First-principles data

r2SCAN+rVV10 gives CuTa2S4 [P3m1] a free-carrier plasma frequency of 2.55 eV, an RMS Fermi velocity of 3.73 ×10⁵ m/s, a resistivity–mean free path product (ρλ) of 29.0 ×10⁻¹⁶ Ω m², a smallest intraband plasma frequency of 0.45 eV, a max. plasma freq. of 3.11 eV and a resistivity–mean free path product along the best axis of 19.6 ×10⁻¹⁶ Ω m².